α-quartz O2Si, pair made of a boron-for-silicon substitution and a potassium interstitial, charge +1, spin 1/2, about C1 symmetry, nucleus: K with 7 O at 2.44 to 2.93 Å, part of the defect, 2.44 Å from the atom with the most spin by PBEsol on HSE06 geometries → e²qQ/h of ³⁹K 3.67 MHz, atomic spin population (Voronoi partitioning) -0.001 electrons